Calculated properties

BaZnO$_2$ in Cmcm, #63, +2% biaxial strain in the (010) plane / r2SCAN / softest optical mode frequency at q = 0 (negative if unstable) 76.01 cm⁻¹ / average high-frequency dielectric constant 4.122 / directionally averaged long-wavelength refractive index 2.030
M'-GdTaO$_4$ / PET-OMat-S (machine-learned potential) / softest optical mode frequency at q = 0 (negative if unstable) 97.62 cm⁻¹
HfTaZnGa in I-4m2, #119 / HSE06 / softest optical mode frequency at q = 0 (negative if unstable) 103.8 cm⁻¹
Zn3Al in I4/mmm / LDA / softest optical mode frequency at q = 0 (negative if unstable) 113.4 cm⁻¹
Rh4Pt in I4/m / HSE06 / softest optical mode frequency at q = 0 (negative if unstable) 160.0 cm⁻¹
LaScIn$_2$O$_6$ in R-3, #148, on the lattice of LaAlIn2O6 / optPBE-vdW / softest optical mode frequency at q = 0 (negative if unstable) 108.6 cm⁻¹
Zn$_2$TiPbO$_6$ in R3, #146 / PBE0+SOC / softest optical mode frequency at q = 0 (negative if unstable) 102.3 cm⁻¹
Sr$_4$Sb$_2$O in I4mm, #107, +1.2% biaxial strain in the (001) plane / r2SCAN / softest optical mode frequency at q = 0 (negative if unstable) 28.25 cm⁻¹ / average high-frequency dielectric constant 7.150 / directionally averaged long-wavelength refractive index 2.674
SnZnSe$_2$ in R3m, #160 / PET-OMat-S+D3(BJ) (machine-learned potential) / softest optical mode frequency at q = 0 (negative if unstable) 37.21 cm⁻¹
inverse Heusler Fe2CoSi in F-43m / r2SCAN / softest optical mode frequency at q = 0 (negative if unstable) 272.6 cm⁻¹
Cd$_4$HgSTe$_4$ in R3m, #160 / PBEsol / softest optical mode frequency at q = 0 (negative if unstable) 18.47 cm⁻¹
IrAg$_7$ in Fm-3m, #225, +1.5% biaxial strain in the (001) plane / PBEsol / softest optical mode frequency at q = 0 (negative if unstable) 72.27 cm⁻¹